[r2SCAN+rVV10] KPbO3 (Pm-3m, #221): crystal density = 6.37 g/cm³, energy relative to the most stable decomposition products = 293 meV per atom, E_coh = 3.46 eV atom⁻¹, density of states at the Fermi level = 0.57 per eV per atom
[DFT-r2SCAN] SiO2 (Fdd2, #43): crystal density = 2.84 g/cm³, energy relative to the most stable decomposition products = 53 meV per atom, E_coh = 6.42 eV atom⁻¹; vs experimental value: SiO2 (amorphous, silica glass): density 2.21 g/cm³; SiO2 (phase not stated): cohesive energy 6.43 eV per atom (heats of formation)